According to LC-ωPBE-D3(BJ)/SMD//B3LYP-D4, wet-chemical scission of the aluminum silicate model compound Al(OH)2(H2O)–OSi(OH)3 at its Al–O bond by aqueous H2O2 along a pathway that conserves the O–O bond (3 further explicit waters, etchant at 1 mol/L, a path on which the metal first binds the new group) (remark: this method missed its lab check; includes the metal's uptake of water; the metal may hold too few waters; forms with a further bridge, which can be much lower, were left out) has a free energy of intermediate 3 with respect to the isolated reactants at 25 °C (bond not yet cleaved, metal bearing a new group other than water) of 30.3 kJ mol⁻¹ and a ΔG(TS4) vs. separated reactants (Al–O cleavage, 25 °C) of 44.8 kJ mol⁻¹.

At the HSE06 on r2SCAN geometries level, a Zn atom (bonded to 5 O; 2.49 Å from the defect) at interstitial H (charge +1; as a hydroxyl; nearest metals Zn at 2.3 Å, Ga at 2.5 Å, Zn at 2.5 Å, In at 2.7 Å and Ga at 2.9 Å) in amorphous multicomponent oxide with In, Ga and Zn cations in a mole ratio of 2:1:2 (remark: such values missed their lab check; a learned potential made the glass) shows a ⁶⁷Zn quadrupolar coupling constant C_Q of 27.8 MHz.